DFT results

When AuCuZn$_{6}$ (space group P-1) is calculated with r²SCAN, the C44 is 46.0 GPa, the C55 is 44.7 GPa, the C66 is 44.1 GPa, the C14 is 2.0 GPa, the C15 is -7.7 GPa and the C16 is -4.7 GPa.
When NiSc$_{2}$ (space group Fd-3m) is calculated with r²SCAN, the C11 is 123 GPa, the C12 is 73.8 GPa and the C44 is 36.2 GPa.
We ran r²SCAN on As$_{3}$Mn$_{4}$ (space group C2/m) and found that its C11 is 137 GPa, its C12 is 37.4 GPa, its C13 is 39.9 GPa, its C22 is 112 GPa, its C23 is 32.8 GPa and its C33 is 123 GPa.
We ran r²SCAN+U on F$_{6}$GeNi (space group P-31c) and found that its C11 is 101 GPa, its C12 is 25.1 GPa, its C13 is 41.1 GPa, its C33 is 140 GPa, its C44 is 58.7 GPa and its C15 is -12.3 GPa.
We ran r²SCAN+rVV10 on GaSn2Bi (space group I-42d) and found that its C11 is 63.8 GPa, its C12 is 34.6 GPa, its C13 is 33.6 GPa, its C33 is 65.3 GPa, its C44 is 27.9 GPa and its C66 is 28.4 GPa.
When Ga$_{2}$Pt$_{9}$Rh (space group P4/mmm) is calculated with r²SCAN, the C11 is 312 GPa, the C12 is 219 GPa, the C13 is 207 GPa, the C33 is 324 GPa, the C44 is 75.8 GPa and the C66 is 81.3 GPa.
We ran r²SCAN on Ni$_{3}$S$_{3}$Zr (space group R-3) and found that its C15 is 14.2 GPa.
When HfPd$_{3}$ (space group Pm-3m) is calculated with r²SCAN, the C11 is 292 GPa, the C12 is 149 GPa and the C44 is 107 GPa.
We ran r²SCAN on Co$_{2}$CuLa$_{2}$ (space group Immm) and found that its C11 is 118 GPa, its C12 is 44.7 GPa, its C13 is 60.2 GPa, its C22 is 143 GPa, its C23 is 44.1 GPa and its C33 is 86.4 GPa.
We ran r²SCAN on K2NiF4-type HfO$_{4}$Sr$_{2}$ and found that its C11 is 280 GPa, its C12 is 48.6 GPa, its C13 is 73.4 GPa, its C33 is 248 GPa, its C44 is 65.8 GPa and its C66 is 62.2 GPa.
When AuCuF$_{5}$ (space group P-1) is calculated with r²SCAN, the C45 is 6.6 GPa, the C46 is -0.4 GPa and the C56 is 3.8 GPa.
When Mg3Ti9O20 (space group P1) is calculated with r²SCAN+U, the C45 is 2.8 GPa, the C46 is 0.0 GPa and the C56 is 0.0 GPa.
We ran r²SCAN on In$_{9}$Pt$_{13}$ (space group C2/m) and found that its C46 is 7.2 GPa.
When BaMnS$_{3}$Sr (space group Pnma) is calculated with r²SCAN+rVV10, the C44 is 31.4 GPa, the C55 is 29.5 GPa and the C66 is 39.7 GPa.
We ran r²SCAN+rVV10 on OsO$_{3}$F$_{2}$ (osmium trioxide difluoride) (space group P2$_{1}$/c) and found that its C44 is 21.8 GPa, its C55 is 21.1 GPa, its C66 is 18.5 GPa, its C15 is 3.6 GPa, its C25 is -0.9 GPa and its C35 is 2.6 GPa.
We ran r²SCAN on GePtSi$_{2}$Sr (space group I4mm) and found that its C11 is 159 GPa, its C12 is 63.5 GPa, its C13 is 66.6 GPa, its C33 is 170 GPa, its C44 is 57.0 GPa and its C66 is 45.6 GPa.